Simulation summary

* NbV$_{2}$Au$_{9}$ (No. 164): DFT (PBEsol) E$_{f}$ 0.13 eV atom⁻¹
* chalcopyrite CuGaTe2 (I-42d), +0.75% uniaxial strain along [001]: optB88-vdW strain energy 0.713 meV atom⁻¹, tension-positive uniaxial stress 0.301 GPa
* NiAlSn (F-43m): PET-OMat-S (machine-learned potential) minimum optical phonon frequency ω$_{min}$ at the Γ point (imaginary modes negative) 191.7 1/cm
* Ti$_{5}$Ir$_{4}$Al (No. 123): hybrid DFT (HSE06) mean density of states in a window of roughly ±0.2 eV centred on E$_{F}$ 0.670 states/eV per atom